rev-vdW-DF2 run on bare Co(0001), ordered monolayer of the carboxylic acid C12H22O2 (R-COOH → RCOO* + ½ H2, R = undec-10-enyl), 4.76 molecules per nm², 1 per cell (remark: not checked against measurements; uncertain by about 0.2 μB) finished: adsorbate-induced shift in the spin moment of the FM slab = -0.1 μB per molecule
BEEF-vdW on rev-vdW-DF2 geometries run on bare Ni(111) substrate, ordered monolayer of the phosphonic acid C12H27O3P (R-PO(OH)2 → RPO3* + H2, R = dodecyl), molecules packed at 3.21 per nm², 1 to a cell (remark: not checked against measurements; uncertain by about 0.2 μB) finished: adsorbate-induced shift in the spin moment of the FM slab = 0.5 μB per molecule